{"formula": "MoCrCo2", "sg": "P4/mmm", "xc": "r2SCAN", "shear modulus [GPa]": 103, "tensile modulus [GPa]": 257, "Poisson's ratio ν": 0.25, "ρ_calc [g/cm^3]": 9.00, "bulk modulus under hydrostatic loading [GPa]": 166, "universal anisotropy index A^U": 1.2}
{"formula": "monoclinic ammonium hexachloropalladate(IV)", "sg": "#14", "experiment": "(NH4)2PdCl6 (I1_1 cubic, Fm-3m): density 2.418 g/cm³", "xc": "r2SCAN+rVV10", "shear modulus [GPa]": 10.4, "tensile modulus [GPa]": 26.5, "Poisson's ratio ν": 0.28, "ρ_calc [g/cm^3]": 2.57, "bulk modulus under hydrostatic loading [GPa]": 19.8, "universal anisotropy index A^U": 0.57}